DFT results

| formula | space group | system | theory | remark | result |
|---|---|---|---|---|---|
| Mg2HfTiO6 | R3 | - | PBEsol | - | ΔHf -3.10 eV per atom |
| ScSe | P6̄m2 | - | PBEsol | - | near-Fermi-level density of states (DOS, window half-width ≈ 0.2 eV) 1.360 states/eV per atom; average Fermi velocity 2.315 10⁵ m/s; ħω_p (directional average) 3.775 eV; ħω_p,ab 3.944 eV; Drude ħω_p (c-axis component) 3.413 eV; ρ0λ averaged over transport directions 10.29 10⁻¹⁶ Ω m² |
| LuSeH | P6̄m2 | - | LDA | - | volume 14.4 Å^3/atom |
| In₄Cu₂Ni | R3̄m | +2% biaxial strain in the (0001) plane | r²SCAN | - | strain perpendicular to the (0001) plane -2.246 % |
| Hg₂Cd₂Mg₂Te₅S | C2 | - | PBEsol | - | volume 32.0 Å^3/atom |
| Cu₄SiGeS₄Te₂ | Cm | - | r²SCAN | - | average distance between Ge and its 2 nearest neighbours 2.236 angstrom; average distance between Si and its 2 nearest neighbours 2.135 angstrom |
| In4GaP2Sb3 | R3m | +0.8% biaxial strain in the (0001) plane | r²SCAN | without LO-TO splitting | highest Γ-point phonon frequency 309 1/cm |
| NbSnS2Se2 | P-3m1 | +1.2% biaxial strain in the (0001) plane | r2SCAN+D3(BJ) | - | strain perpendicular to the (0001) plane -0.845 % |
| Al₂Co₃Ge₂ | Immm | -0.5% biaxial strain in the (100) plane | HSE06 | - | volume 12.4 Å^3/atom |
| SnPbGe2 | Pmc21 | - | AM05 | - | volume 30.4 Å^3/atom |
| Zn₂PtY₃ | P3̄m1 | - | HSE06 | - | calculated bandgap energy 0.00 eV |
| MoW₂NbC₄ | Cmm2 | - | mBEEF | - | volume 10.5 Å^3/atom |
| H₄NiO₂Br₂ | C2/m | - | HLE16 | - | largest atomic spin magnetic moment 1.397 μB |
| Ag₂LuLaO₂ | Imma | - | PBEsol | - | calculated bandgap energy 0.00 eV |
| MgGeN2 | R3m | -0.5% uniaxial strain along [0001] | r2SCAN50 | - | volume 11.4 Å^3/atom |
| BaCaLa2O5 | Immm | - | r2SCAN+D3(BJ)-ATM | - | lowest optical-branch frequency at the BZ center (negative for an imaginary mode) -149.0 1/cm; ε∞ (isotropic average) 4.185; static refractive index n(0) averaged over directions 2.046 |